## Zr₃CuAl₃Si₂ (zirconium copper aluminum silicide) (No. 157), neutral point defect Zr_{Cu}, 54-atom cell, chemical potentials of the pure elements
TM results
remark: doubtful: it includes the strain energy of another functional's geometry
formation energy: 3.18 eV

## Ba₂Pd₄AuSb₃ (barium palladium gold antimonide) (No. 115)
hybrid DFT (HSE06) results
density of states within about 0.4 eV of the Fermi level: 0.395 states/eV per atom

## Zn₃Mg₂STe₄ (No. 160), (112̄0) surface plane, slab thickness = 8.6 Å
MS0 results
ionization potential: 5.52 eV

## Hf2VSe3Te3 (Cm)
r²SCAN+D3(BJ) results
net magnetic moment: 0.18 μB per atom

## TaRhCu4 (F-43m)
rev-vdW-DF2 results
formation energy: -0.12 eV per atom

## α-Pd₃Nb
LDA (VWN) results
density of states within about 0.4 eV of the Fermi level: 0.514 states/eV per atom

## Mg-Ag compound Mg₄Ag₃ (No. 148)
TM results
remark: doubtful
density of states within about 0.4 eV of the Fermi level: 0.320 states/eV per atom

## PbSn₄Se₅ (lead tin selenide) (No. 12), (100) surface plane, slab thickness = 6.1 Å
DFT (PBEsol) results
remark: doubtful: the cells may differ in a second way, such as a distortion that only some of them made, so their differences needn't come from the stated change
calculated band gap: 0.47 eV